With r²SCAN, we obtain for intermetallic MnPd4Sn [No. 12] a DOS at the Fermi level (SOC included) of 0.33 per eV per atom.
With r²SCAN, we obtain for intermetallic V4Mo2Ru3 [No. 164] a formation energy of -0.21 eV atom⁻¹.
With r2SCAN shifted to the HSE06 gap, we obtain for sodium mercury sulfide (Na2HgS2) [No. 61] a na(589 nm) of 1.98, a refractive index n along [010] at λ = 589 nm of 2.14 and an index of refraction along c at a wavelength of 589 nm of 2.41.
With r2SCAN+rVV10, we obtain for C2H8N5O3P [No. 14] an energy above hull (E_hull) of 131 meV per atom, an E_coh of 4.33 eV atom⁻¹ and a volumetric mass density of 1.74 g/cm3.
Calculations on intermetallic Ba2AuZnSn2 [No. 187] with r²SCAN yield a real part of the dielectric function at 633 nm of -2.8 and an imaginary permittivity ε″ at 633 nm of 16.
With r2SCAN+rVV10 shifted to the HSE06 gap, we obtain for C12H18AgN5O3S [No. 31] a direct absorption edge (α = 1 μm⁻¹) of 4.60 eV, a theoretical energy difference ΔE (absorption onset minus band gap) of 0.11 eV, a direct absorption edge (α = 10 μm⁻¹) of 4.65 eV, a coefficient of direct absorption for 589 nm light of 0.00 per μm and an ideal solar conversion efficiency of a 0.5 micron thick PV cell without phonon-assisted absorption of 0.0 %.
With r²SCAN, we obtain for Ti8PdSi2Bi4 [No. 121] an absolute value of the nuclear quadrupole coupling constant of bismuth of 155 MHz and a frequency of the uppermost Bi NQR line of 24.1 MHz.
With r2SCAN+rVV10, we obtain for La2SbS [No. 164] a L* of 62, a CIELAB a* (+ red, − green) of -2, a b* (CIELAB color) of -3 and a CIE 1976 a,b chroma of 3.
With r²SCAN, we obtain for intermetallic ZrNi2In5 [No. 139] an average Zr Bader charge of 1.15 e, an average Ni Bader charge of -0.39 e and an average In Bader charge of -0.07 e.
Calculations on magnesium nickel oxide (Mg3Ni5O8) [No. 166] with r2SCAN+U yield a volume of 9.2 Å³ per atom.
With r²SCAN, we obtain for intermetallic Mn2Au6Zn [No. 136] a net magnetic moment μ of 0.98 Bohr magnetons per atom.
With r2SCAN+rVV10, we obtain for barium platinum phosphide (Ba2PtP2) [No. 12] a Ba 5d projected DOS at the Fermi level (states/eV per Ba atom) of 0.24, a Pt 5d projected DOS at the Fermi level (states/eV per Pt atom) of 0.48 and a P 3p projected DOS at the Fermi level (states/eV per P atom) of 0.44.